DFT results

compound; symmetry; theory; remark; energy of mixing from Y4CSb2 and Y4CBi2 in the I4/mmm structure [meV/atom]
orthorhombic Y4CBiSb; Cmcm; HSEsol+SOC; doubtful: it includes the strain energy of another functional's geometry; 2.141
orthorhombic Y8C2BiSb3; Amm2; HSEsol+SOC; doubtful: it includes the strain energy of another functional's geometry; 0.436